DFT results

Crystal, Space group, Case, Functional, Remark, γ_surf [J m⁻²]
kagome Fe3Sn2 (01-12), -, -, r²SCAN, perhaps lowered by a distortion, 1.12
monoclinic Li3Zn2SbO6 (110), "C2/m, no. 12", -, r²SCAN, -, 0.98
Mg2RuO4, P4122, (001) surface, r²SCAN, -, 1.39
stannite CuZn2InS4 (110), -, -, r²SCAN, -, 0.54
orthorhombic SrReO4 (strontium rhenium oxide), "Pbcn, no. 60", (101)-oriented surface, r²SCAN, perhaps lowered by a distortion, 0.47
hexagonal Mn-Al compound Mn2Al5 (10-11), "P63/mmc, no. 194", -, r²SCAN, -, 1.59
rhombohedral Sc-Mg-Co compound Sc3MgCo8 (0001), "R3m, no. 160", -, r²SCAN, -, 1.94
tetragonal Sr4Nb4O11 (strontium niobium oxide), "P4/mmm, no. 123", (112)-oriented surface, r²SCAN, -, 1.07